With optB88-vdW//rev-vdW-DF2, we obtain for the loss of one H atom from adsorbed HCOOH to the Ir(111) surface, leaving HCOO* and H*, at a CH<sub>2</sub>CHCH<sub>2</sub> precoverage of 2.9 per nm² (simulation cell of 1.03 nm² in the surface plane) (remark: the same calculation in rev-vdW-DF2 missed its lab check on clean surfaces' barriers; any barrier to entering the layer is left out) an energy of the transition state relative to the gas-phase reactant of -0.55 eV. With r2SCAN+rVV10, we obtain for Pca2₁ Hf<sub>0.75</sub>Zr<sub>0.25</sub>O<sub>2</sub> with 6.25% Sr on cation sites, compensated by vacancies on 3.12% of O sites (zero stress, single Hf<sub>23</sub>Zr<sub>7</sub>Sr<sub>2</sub>O<sub>62</sub> SQS, homogeneous polarization switching via the tetragonal phase) (remark: the tetragonal structure is distorted) a volume per cation site (at the transition state) of 33.97 Å³ and a theoretical band gap (at the transition state) of 4.1 eV. Calculations on PDMAT on a bare Ti(0001) slab (molecularly adsorbed at 0.84 per nm²) with rev-vdW-DF2 (remark: the same calculation in r2SCAN+rVV10 missed its lab check; the program warned about an electronic state; partly dissociated, with a bond stretched by over 18%; at best metastable, as a reacted form is lower in r2SCAN+rVV10) yield an adsorption energy (negative if bound) of -2.42 eV. Calculations on the reaction Y* + 3 F* + 2 CO(g) → Y vacancy + YF3(CO)2(g) at a top Y atom (originally bonded to 8 F) on YF3(010) (1.66 nm² cell) with HSE06-D3(BJ)//r2SCAN+rVV10 (remark: not checked against measurements) yield an overall reaction energy per atom removed of 5.01 eV. With ωB97X-D3(BJ), we obtain for the ligand exchange Ta(N(CH<sub>3</sub>)<sub>2</sub>)5 + BH<sub>3</sub> → TaH(N(CH<sub>3</sub>)<sub>2</sub>)4 + BH<sub>2</sub>N(CH<sub>3</sub>)<sub>2</sub> in the gas phase a transition-state entropy at 298 K and 1 bar (relative to the separated reactants, singlet path, step 2 of 2) of -156.4 J/(mol K) and a zero-point contribution to the transition-state enthalpy (relative to the separated reactants, singlet path, step 2 of 2) of 15.6 kJ/mol. With DD-PBE0 on HSE06 geometries, we obtain for the Cd–Sn complex (Cd<sub>Ga</sub>–Sn<sub>Ga</sub>) in wurtzite GaN (charge +1, spin 1/2, about Cs symmetry, nucleus: Sn with 4 N at 2.02 to 2.05 Å, part of the defect, 5.2 Å from the atom with the most spin) a net spin on the atom (in its Voronoi cell) of 0.001 electrons. With ωB97M-V//r2SCAN+rVV10, we obtain for the reaction Zr(acnac)3* + F* → Zr vacancy + ZrF(acnac)3(g) (acnac = 4-iminopent-2-en-2-olate) at a top Zr atom (originally bonded to 6 F; already out on the surface, 6.4 Å from its lattice site) on ZrO<sub>2</sub>(-111) (monoclinic, fluorinated surface, 18.0 F/nm²) (restructured surface, 1.33 nm² supercell) (remark: not checked against measurements; crowded by its periodic images; includes a rearrangement of the surface; the last uptake includes an O atom's return to its site; the surface has many rebuilt forms, and lower ones may exist; the surface is metastable, as it has a lower form) a desorption energy of the etch product of 4.17 eV. With hybrid DFT (HSE06), we obtain for the C–W complex (C<sub>O</sub>–W<sub>Hf</sub>) in monoclinic HfO<sub>2</sub> (charge +1, spin 1/2, on the O site with 4 Hf at a mean 2.20 Å, about C1 symmetry, nucleus: O with 3 Hf at 2.03 to 2.14 Å, 2.9 Å from the atom with the most spin) (remark: this charge is never the stable one) an isotropic ¹⁷O hyperfine coupling a of -7.08 MHz, an axial ¹⁷O hyperfine coupling b (A∥ = a + 2b) of -3.52 MHz, a quadrupole coupling eQVzz/h of ¹⁷O of -0.63 MHz, a field-gradient asymmetry η of 0.24, a net spin on the atom (in its Voronoi cell) of 0.024 electrons and a net s spin on the atom (in its PAW sphere) of 0.001 electrons. With r2SCAN on r2SCAN+rVV10 geometries, we obtain for intact adsorbed 1,3-dimethylimidazol-2-ylidene on pristine Co(0001) (at a coverage of 1.19/nm²) a work function with the adsorbate of 2.86 eV. With hybrid DFT (HSE06), we obtain for an interface-adjacent O vacancy for o-HfO<sub>2</sub>(100) on a-SiO<sub>2</sub> (a-SiO<sub>2</sub> side, 5.7 Å from interface 1, site with 2 Si nearest neighbors) (remark: one site in one model; includes a wider rearrangement of the stack; not converged with the cell's size; this method missed its lab check; includes rebonding) a mass-weighted displacement ΔQ between the charge states (0/-2) of 22.1 amu^½ Å. With r2SCAN ΔSCF on HSE06 geometries, we obtain for a Si atom (bonded to 4 O at 1.59 to 1.64 Å; 4.0 Å from the defect's centre; 2.2 Å into the amorphous SiO2 from the interface) at an O dangling bond (backed by one Si) (charge 0; spin moment 1 μB; 4.2 Å into the amorphous SiO2 from the interface) in a stack of SiO2 on Si(111) (remark: atoms' shifts narrowly missed their lab check; one small model of the interface; the mean of any spin-split line; atoms move off their sites; the defect has rebonded away from its first site; the frozen core made Si's shifts 12% too large in test molecules) a core-level Si 2p binding-energy shift (relative to the same atom without the defect) of 0.24 eV. Calculations on Ca and Ti co-doped wurtzite Al<sub>0.67</sub>Sc<sub>0.33</sub>N (8.33% and 8.33% of cation sites, respectively) (0 GPa, one Al<sub>24</sub>Sc<sub>16</sub>Ti<sub>4</sub>Ca<sub>4</sub>N<sub>48</sub> quasirandom supercell, lowest of the unconstrained ferroelectric switching paths found, 48 formula units) with HSE06 on r2SCAN+rVV10 geometries (remark: not checked against measurements) yield a switching barrier of 49.3 meV per formula unit. Calculations on the aqueous oxidation of the Si-Si bond of SiH(OSiH3)(SiH3)-SiH3 (a cluster model of silicon's native oxide) by ClO⁻ (3 further explicit waters, etchant at 1 mol/L, an alternative to the lowest path found, multistep oxidation) with r2SCAN-D4/SMD//B3LYP-D4 (remark: this method missed its lab check; only the oxidant's O transfer was searched, and its Cl transfer may be much faster) yield a Gibbs energy barrier at 25 °C (largest rise from the reactants or any minimum reached first) of 37.6 kJ/mol. With HISS, we obtain for the Hf–H complex (Hf<sub>Al</sub>–H<sub>i</sub>) in alpha-Al<sub>2</sub>O<sub>3</sub> in #167 (net magnetization 0 μB (q = +2), 1 μB (q = +1), metastable geometry for q = +1) (remark: one charge is never the lowest (negative U); the pair isn't bound at some charges) a mass-weighted displacement ΔQ between the charge states (+2/+1) of 1.21 amu^½ Å and a largest displacement of an atom between the charge states (+2/+1) of 0.10 Å. Calculations on Si<sub>3</sub>H<sub>8</sub> adsorbed on Si-terminated tetragonal MoSi<sub>2</sub>(112) precovered with 4.0 N(CH<sub>3</sub>)<sub>2</sub> per nm² (simulation cell of 1.24 nm² in the surface plane) with r2SCAN+rVV10//rev-vdW-DF2 (remark: the same calculation in rev-vdW-DF2 missed its lab check on clean surfaces) yield an adsorption energy (negative if bound) of -0.47 eV and a change in adsorption energy from the clean surface (positive if weaker) of 0.05 eV. Calculations on the etch step (*N)2(*NH)SiF + HF(g) → (*N)(*NH)SiF2 + *NH (HF breaking the Si-N back bond (to *N)) on β-Si3N4(0001) with 6.0 F and 6.0 NH per nm² (1.50 nm² cell) with HSE06-D3(BJ)//r2SCAN+rVV10 with a ωB97M-V cluster correction (remark: r2SCAN+rVV10 missed its lab check on barriers) yield an activation barrier (from the adsorbed state) of 1.20 eV and a transition-state energy (relative to the separated reactants) of 1.04 eV. With transition-state theory on RPBE//r2SCAN+rVV10, we obtain for the reaction O-H* + InMe3 → O-InMe2* + CH4 (first ligand exchange) on Ge(100)-(2×1), OH + H on every dimer, non-alternating (all OH on the same side of the dimer row) (1.28 nm² slab cell) (remark: r2SCAN+rVV10 missed its lab check on barriers) a log10 of the rate of crossing the barrier in s⁻¹ (from the gas at 1 Torr, per free site, 100 °C) of -8.3, a log10 of the rate of crossing the barrier in s⁻¹ (from the gas at 1 Torr, per free site, 200 °C) of -6.7, a log10 of the rate of crossing the barrier in s⁻¹ (from the gas at 1 Torr, per free site, 300 °C) of -5.6 and a log10 of the rate of crossing the barrier in s⁻¹ (from the gas at 1 Torr, per free site, 400 °C) of -4.8. Calculations on a hydroxyl's O at an O vacancy holding two H (charge +2) in In-Ga-O in the amorphous phase (In:Ga at. ratio 1:5) with HSE06 on r2SCAN geometries (remark: such values missed their lab check; a learned potential made the glass; some sites include a lasting rearrangement of the glass) yield a size of the quadrupole coupling C_Q of ¹⁷O (mean over 9 sites) of 5.99 MHz, a size of the quadrupole coupling C_Q of ¹⁷O (lowest of 9 sites) of 4.04 MHz, a size of the quadrupole coupling C_Q of ¹⁷O (highest of 9 sites) of 7.43 MHz and a scatter (1σ) of the size of the quadrupole coupling C_Q of ¹⁷O (over 9 sites) of 1.13 MHz. Calculations on sulfur trapped by the titanium vacancy in TiSi<sub>2</sub> in #63 with DFT (r2SCAN) (remark: not checked against measurements) yield a log10 of the vacancies per host atom needed to trap half of the S (100 °C) of -42.0, a log10 of the vacancies per host atom needed to trap half of the S (400 °C) of -23.4 and a log10 of the vacancies per host atom needed to trap half of the S (800 °C) of -14.8. With r2SCAN+rVV10, we obtain for initially bare Rh(111), after adsorbing 5.4 Cl per nm² (0.75 nm² cell) (remark: r2SCAN+rVV10's magnetism here may be an artefact) a mean Bader charge before the modification (surface Rh bonded to 1 Cl of the added atoms) of -0.05 e, a mean Bader charge after the modification (surface Rh bonded to 1 Cl of the added atoms) of 0.11 e, a mean length of the intact back bonds to Rh before the modification (surface Rh bonded to 1 Cl of the added atoms) of 2.668 Å and a mean length of the intact back bonds to Rh after the modification (surface Rh bonded to 1 Cl of the added atoms) of 2.668 Å. Calculations on a Zn atom (bonded to 4 O at 1.92 to 2.06 Å) in amorphous multicomponent oxide with In, Ga and Zn cations in a mole ratio of 2:1:3 (non-defective cell, melt-quench realization 4) with DFT (r2SCAN) (remark: such values missed their lab check; a learned potential made the glass) yield a quadrupole coupling C_Q of ⁶⁷Zn of 13.0 MHz and a field-gradient asymmetry η of 0.14. Calculations on the reaction 2 Cu(hfac)(vtms)(g) → Cu(s) + Cu(hfac)2(g) + 2 vtms(g) (hfac: hexafluoroacetylacetonate, vtms: vinyltrimethylsilane, SiC5H12) with optB88-vdW//rev-vdW-DF2 (remark: this method missed its lab check, putting depositions too far uphill) yield an electronic reaction energy of 1.00 eV, a reaction free energy with each gas at 1 bar (200 °C) of 0.11 eV, a reaction free energy with each gas at 1 bar (300 °C) of -0.07 eV and a reaction free energy with each gas at 1 bar (400 °C) of -0.23 eV. With r2SCAN on r2SCAN+rVV10 geometries, we obtain for a Ta atom (in C8H23N4Ta; bonded to 4 N, and to O of the surface) of the adsorbed product of the step O-Ta(NMe2)4* + H → O-Ta(NMe2)3(NMeCH2)* + H2 (earlier: Ta(NMe2)5 binds at O-H and loses NMe2 as HNMe2) on α-cristobalite SiO<sub>2</sub>(101) surface with 4.9 single silanol groups per nm² (at a coverage of 0.61/nm²) (remark: the product may have lower forms) a Bader charge of Ta (ground state) of 2.53 e, a Bader charge of Ta (with the core hole, counting its charge) of 2.23 e, a local spin moment of Ta (ground state) of 0.28 μB, a local spin moment of Ta (with the core hole) of 0.64 μB and an adsorbate's gain of Bader electrons with the core hole (which overstates the charge transfer) of 0.17. Calculations on an In atom (bonded to 6 O; 2.39 Å from the defect) at interstitial H (charge -1; as a hydroxyl; nearest metals In at 2.4 Å, Zn at 2.4 Å, In at 2.5 Å, Ga at 2.6 Å and In at 3.1 Å) in amorphous multicomponent oxide with In, Ga and Zn cations in a mole ratio of 3:2:1 with DFT (r2SCAN) (remark: not checked against measurements; a learned potential made the glass; metals trap two of the electrons, and in HSE06 such forms are almost never as stable as charge +1; without the cell's charged background, about 0.2 eV higher per unit of positive charge; with the core hole its sign may differ) yield an initial-state In 1s binding-energy shift (relative to its element's mean in the defect-free film) of 0.46 eV and an initial-state In 1s binding-energy shift (relative to the same atom without the defect) of 0.44 eV. With DFT (r2SCAN), we obtain for an O atom (bonded to 2 In and 2 Zn; 2.77 Å from the defect) at an O vacancy holding one H (charge +1; as H on metal; the missing O was bonded to 2 In and 2 Zn; nearest metals Zn at 1.9 Å, In at 2.1 Å, In at 2.2 Å, Zn at 2.7 Å and Zn at 3.4 Å) in amorphous In-Zn oxide (In:Zn = 1:2) (remark: not checked against measurements; a learned potential made the glass; includes a lasting rearrangement of the glass; without the cell's charged background, about 0.2 eV higher per unit of positive charge; with the core hole its sign may differ) an initial-state O 1s binding-energy shift (relative to its element's mean in the defect-free film) of 0.25 eV and an initial-state O 1s binding-energy shift (relative to the same atom without the defect) of 0.03 eV. With transition-state theory on RPBE with r2SCAN+rVV10's prefactor, we obtain for a single Ru adatom at a triangular-microfacet step edge (B step) on the (0001) face of Os (remark: the same calculation in r2SCAN+rVV10 missed its lab check on barriers; functionals disagree on its spin) a rate per path of hopping along the step's foot (25 °C) of 66 s⁻¹, a rate per path of hopping along the step's foot (100 °C) of 8000 s⁻¹, a rate per path of hopping along the step's foot (250 °C) of 1.9e+06 s⁻¹ and a rate per path of hopping along the step's foot (400 °C) of 3.9e+07 s⁻¹. With DFT (r2SCAN), we obtain for an O atom (bonded to 3 In and 1 Ga; 3.28 Å from the defect) at an O vacancy (charge +2; the missing O was bonded to 3 In and 1 Ga; nearest metals In at 2.4 Å, In at 2.4 Å, Ga at 2.5 Å, In at 2.6 Å and Ga at 3.1 Å) in In-Ga-O in the amorphous phase (In:Ga at. ratio 1:1) (remark: such values missed their lab check; a learned potential made the glass; includes a lasting rearrangement of the glass) a quadrupole coupling C_Q of ¹⁷O of -3.27 MHz and a field-gradient asymmetry η of 0.63. Calculations on 6-layer WS<sub>2</sub> with AbA BcB CaC AbA BcB AbA stacking (registry given bottom first, anions in caps) with optB86b-vdW (remark: not checked against measurements) yield a valence band maximum relative to the vacuum above of -5.316 eV and a conduction band minimum relative to the vacuum above of -4.292 eV. With r2SCAN+rVV10, we obtain for an isolated slab of 10 cation layers cleaved from bulk rutile TiO<sub>2</sub> (P42/mnm) along the (001) plane (p(2×2), 2 × (3 O → 2 N) per face per 84 Å² cell) (remark: not checked against measurements) a mean bond length of N bound to 3 cations (at the face with the lower vacuum level) of 1.94 Å, a mean Bader charge of N bound to 3 cations (at the face with the lower vacuum level) of -1.43 e, a mean bond length of N bound to 4 cations (at the face with the lower vacuum level) of 2.00 Å, a mean Bader charge of N bound to 4 cations (at the face with the lower vacuum level) of -1.43 e, a mean bond length of O bound to 2 cations (at the face with the lower vacuum level) of 1.85 Å and a mean Bader charge of O bound to 2 cations (at the face with the lower vacuum level) of -1.11 e. Calculations on the reaction Ni(iPr-amd)2* → Ni(CH<sub>3</sub>CH(CH<sub>2</sub>)NC(CH<sub>3</sub>)NCH(CH<sub>3</sub>)CH<sub>3</sub>)(iPr-amd)* + H* on Al/Ni-terminated NiAl(110) precovered with 3.0 C<sub>2</sub>H<sub>5</sub> per nm² (1.64 nm² cell, iPr-amd: N,N'-diisopropylacetamidinate) with optB88-vdW//rev-vdW-DF2 (remark: the same calculation in rev-vdW-DF2 missed its lab check on clean surfaces' barriers; the surface itself rearranges) yield an activation barrier from the adsorbed reactant of 1.57 eV. Calculations on the reaction O-H* + SnEt4 → O-SnEt3* + C2H6 (first ligand exchange) on hydroxylated rutile SnO<sub>2</sub>(110) at terminal and bridging OH coverages of 4.7 and 4.7 per nm² (1.29 nm² slab cell) with transition-state theory on r2SCAN+rVV10 (remark: this method missed its lab check on barriers; other bonds change too; sensitive to the slab's thickness) yield a log10 of the rate constant of crossing the barrier in s⁻¹ (from the adsorbed state, 100 °C) of -0.6, a log10 of the rate constant of crossing the barrier in s⁻¹ (from the adsorbed state, 200 °C) of 2.2, a log10 of the rate constant of crossing the barrier in s⁻¹ (from the adsorbed state, 300 °C) of 4.1 and a log10 of the rate constant of crossing the barrier in s⁻¹ (from the adsorbed state, 400 °C) of 5.3. Calculations on the reaction In* + NMe3(g) → In(NMe3)* at a top In atom (originally bonded to 6 F) on InF<sub>3</sub> (01-12) (lateral cell area of 1.17 nm²) with r2SCAN+rVV10 (remark: not checked against measurements; a state may be metastable) yield a reaction energy of the ligand's uptake of -1.23 eV.